N3Pr4 (01-15) [R-3m] | DFT (PBEsol) | surface energy 0.97 J/m²
ClSSr (20-1) [C2/m] | r2SCAN+U | surface energy 0.09 J/m²
double perovskite calcium magnesium tungstate (11-1) | r2SCAN+rVV10 | surface energy 1.54 J/m²
BaTe3Zr (100) [Pnma] | r2SCAN meta-GGA (remark: perhaps lowered by a distortion) | surface energy 0.40 J/m²
AlS6Y3 (221) [Cmc21] | r2SCAN+rVV10 | surface energy 0.76 J/m²
As2Ni2O8Sr (0001) [R-3] | r2SCAN+U | surface energy 0.50 J/m²
ordered Hg0.2Cd0.8S (11-26) [R3m] | r2SCAN meta-GGA (remark: perhaps lowered by a distortion) | surface energy 0.57 J/m²
Cu8Ni4Y (210) [I4/mmm], ISPIN = 1 | r2SCAN meta-GGA | surface energy 1.91 J/m²
CoS6Ti3 (11-23) [R-3] | r2SCAN meta-GGA | surface energy 0.53 J/m²
IrNa4O5 (001) [I4] | r2SCAN meta-GGA (remark: may be polar) | surface energy 0.39 J/m²
strontium orthovanadate (Sr3V2O8) [R-3m], (01-15) face | r2SCAN meta-GGA | surface energy 0.75 J/m²
Au2CaMg4 (310) [P42/mnm] | r2SCAN meta-GGA | surface energy 0.86 J/m²
ordered Mg0.125Zn0.875O (023) [Cm] | r2SCAN meta-GGA | surface energy 1.22 J/m²
OSeZr (110) [P213] | r2SCAN meta-GGA | surface energy 0.74 J/m²
ordered Hf0.5Zr0.5W2 (311) [F-43m] | r2SCAN meta-GGA | surface energy 3.17 J/m²
Ag2CdGa2S8Zn3 (010) [P1] | r2SCAN meta-GGA | surface energy 0.43 J/m²
orthorhombic triiron boride (111) [Pnma] | r2SCAN meta-GGA | surface energy 2.63 J/m²
Ge3Y4 (211) [I-43d] | r2SCAN meta-GGA | surface energy 1.31 J/m²
In4MnNi2 (201) [P4/mmm] | r2SCAN meta-GGA | surface energy 1.11 J/m²
InSbTe3 (0001) [R3m] | r2SCAN meta-GGA | surface energy 0.05 J/m²
AlFe7 (100) [Im-3m] | r2SCAN meta-GGA | surface energy 2.35 J/m²
CaZn2Ge2 [I4/mmm], (103) surface | r2SCAN meta-GGA | surface energy 0.49 J/m²
CdZr2 (110) [I4/mmm] | r2SCAN meta-GGA | surface energy 1.64 J/m²
chalcopyrite As2BeSn (102) | r2SCAN+rVV10 | surface energy 1.01 J/m²